Calculated properties

With r2SCANh, we obtain for Mg16ZrSn15O48 (magnesium zirconium tin oxide) [R3, rhombohedral] a magnetic moment per atom of 0.00 μB/atom.
Calculations on the Ba-Zn-Ga compound BaZnGa [Imm2, orthorhombic] with r2SCAN+rVV10 yield a magnetic moment per atom of 0.00 μB/atom.
With r2SCAN+U, we obtain for ordered Hf0.5Ti0.5O2 [P2/c, monoclinic] a magnetic moment per atom of 0.00 μB/atom.
With r2SCAN+rVV10, we obtain for GdThTe6 [Pm] (remark: the magnetic order is undecided) a magnetic moment per atom of 0.00 μB/atom.
With r2SCAN, we obtain for Ca2NiN2 (calcium nickel nitride) [I4/mmm, tetragonal] a magnetic moment per atom of 0.00 μB/atom.
With r2SCAN, we obtain for Y2FeAl4Ge2 [I4/mmm] a magnetic moment per atom of 0.00 μB/atom.
With r2SCAN+rVV10, we obtain for Ag2AuBr6 (silver gold bromide) [P-1, triclinic] a magnetic moment per atom of 0.00 μB/atom.
With r2SCAN+rVV10, we obtain for Ba3Lu4O9 (barium lutetium oxide) [R32, rhombohedral] a magnetic moment per atom of 0.00 μB/atom.
Calculations on the V-Cr compound V13Cr3 [Amm2, orthorhombic] with r2SCAN yield a magnetic moment per atom of 0.00 μB/atom.
With r2SCAN, we obtain for the Li-Cu-Al compound Li3Cu3Al2 [R3m, rhombohedral] a magnetic moment per atom of 0.00 μB/atom.
With r2SCAN, we obtain for TaCoB (tantalum cobalt boride) [P-62m, hexagonal] a magnetic moment per atom of 0.00 μB/atom.
With r2SCAN+rVV10, we obtain for Sc4Mg [I4/mmm] (remark: the magnetic order is undecided) a magnetic moment per atom of 0.54 μB/atom.
Calculations on Ga2BiTe (gallium bismuth telluride) [P4/mmm, tetragonal] with PBEsol yield a magnetic moment per atom of 0.00 μB/atom.
With HSEsol, we obtain for Mg8ZrSn7As16 (magnesium zirconium tin arsenide) [I-4, tetragonal] a magnetic moment per atom of 0.00 μB/atom.
With r2SCAN+rVV10, we obtain for the Ti-Rh-Cu compound TiRhCu2 [P4mm, tetragonal] a magnetic moment per atom of 0.00 μB/atom.
Calculations on Sc2Se2S [Fddd] with r2SCAN+rVV10 yield a magnetic moment per atom of 0.00 μB/atom.
Calculations on In3O4 (indium oxide) [Fd-3m, cubic] with r2SCAN yield a magnetic moment per atom of 0.00 μB/atom.
Calculations on the Nd-Cu-In compound Nd2CuIn3 [P3m1, trigonal] with r2SCAN (remark: 4f moments left out) yield a magnetic moment per atom of 0.00 μB/atom.
Calculations on CuAu-I ordered In0.5Ga0.5As [P-4m2, tetragonal] with HSE06 yield a magnetic moment per atom of 0.00 μB/atom.
With r2SCAN, we obtain for Y2Si3 (yttrium silicide) [P-1, triclinic] a magnetic moment per atom of 0.00 μB/atom.
With r2SCAN, we obtain for Mn3CoSi4 (manganese cobalt silicide) [R3, rhombohedral] a magnetic moment per atom of 0.78 μB/atom.
With HSE06, we obtain for Sr2HfS4 [Pbca] a magnetic moment per atom of 0.00 μB/atom.
Calculations on Tl2PbO4 [Fd-3m] with HSE06 yield a magnetic moment per atom of 0.00 μB/atom.
Calculations on the Pd-Ga compound Pd5Ga2 [Pnma, orthorhombic] with r2SCAN yield a magnetic moment per atom of 0.00 μB/atom.